crystal & case & method & remark & result \\
\hline
H impurity at the Σ27 (115)/[1-10] symmetric tilt grain boundary in fcc Cu & 1.0 at/nm² of solute & DFT (r2SCAN) & this method missed its lab check; may depend on the cell's size & solute segregation energy from its most stable site in bulk Cu to the most favourable segregation site (negative for exothermic segregation) -0.14 eV \\
Sn transport along the coincidence interface of Cu(111) with TaN(0001) of WC type, N-terminated & periodic interface cell with 4:3 surface cells, 30° between the lattices, TaN strain -0.6% × -0.6% & DFT (r2SCAN) & this method missed its lab check; an idealized interface & energy change on segregation from the lowest-energy site in bulk Cu (negative if energetically favourable) 0.07 eV \\